Calculations on a neutral Ti vacancy defect (VTi) (site 6 of 7) in monoclinic CMoN3Ti7 (Cm, No. 8) (36-atom cell) with DFT (PBEsol) yield a density of states within about 0.4 eV of the Fermi level of 0.599 states/eV per atom.

With HSE12, we obtain for a neutral Nb vacancy in CaB2NbO6 (R-3) (40-atom cell) a density of states within about 0.4 eV of the Fermi level of 0.233 states/eV per atom.